DFT results

formula	system	theory	remark	result
Mg in place of Hf at the 180° domain wall on (010) in polar orthorhombic (Pca21) HfO2	with the tetragonal pattern kept and the polar layers in register, charge -2, defect at (0, 0, 0) of the non-polar parent's cell, one defect per 53 Å² of wall	r2SCAN on r2SCAN+rVV10 geometries	not checked against measurements; uncorrected for its images' field, which can attract the wall	energy of attraction between the defect and the domain wall (negative if they repel) 0.044 eV; magnitude of the defect energy difference between the two domains 0.001 eV
substitutional Gd_Hf defect at the (110) 180° domain wall of Pca2_1 HfO2	with the tetragonal pattern reversed and the polar layers in register, charge -1, defect at (0, 0, 0) of the non-polar parent's cell, one defect per 73 Å² of wall	LDA on r2SCAN+rVV10 geometries	not checked against measurements; uncorrected for its images' field, which can attract the wall	energy of attraction between the defect and the domain wall (negative if they repel) 0.050 eV; magnitude of the defect energy difference between the two domains 0.001 eV
substitutional Cr_Hf defect at the (010) 180° domain wall of Pca2_1 Hf0.5Zr0.5O2	with the tetragonal pattern reversed and the polar layers in register, which is locally Pbca, cations ordered in planes that alternate along c, charge -1, defect at (0, 0, 0) of the non-polar parent's cell, one defect per 53 Å² of wall	HSE06 on r2SCAN+rVV10 geometries	not checked against measurements; uncorrected for its images' field, which can attract the wall	energy of attraction between the defect and the domain wall (negative if they repel) 0.013 eV; magnitude of the defect energy difference between the two domains 0.000 eV
vacant O site at the 180° domain wall lying in the (010) plane of the polar o-phase (Pca2₁) of Hf0.5Zr0.5O2	with the tetragonal pattern kept and the polar layers in register, cations ordered in planes that alternate along c, at -1% biaxial strain across the polar axis, charge 0, defect at (0.25, 0.75, 0.25) of the non-polar parent's cell, 3-fold O site, one defect per 53 Å² of wall	r2SCAN on r2SCAN+rVV10 geometries	not checked against measurements; the wall slides freely from some places; the wall is held partway through a step, so it depends on the defects' spacing	energy of attraction between the defect and the domain wall (negative if they repel) 0.090 eV